Ca2AgReO6 (P21/c); DFT-r2SCAN; shear modulus 34 GPa; Young's modulus 91 GPa
LaCo2Al9 (Cmc2_1, orthorhombic); DFT-r2SCAN; density 4.15 g/cm³; energy above competing phases 124 meV/atom; cohesive energy 4.10 eV/atom; states at Fermi level 0.37 per eV per atom
Ta3Al2C (P4132); DFT-r2SCAN; energy of formation -0.5 eV per atom
Cs2Rb2BaSrTh2O8(001) slab (P2, monoclinic); G₀W₀@r2SCAN, with the vacuum from r2SCAN (remark: about 1.5 eV more on a face of like energy); electron affinity by G0W0 -2.24 eV; ionisation energy by G0W0 at the most stable face 3.03 eV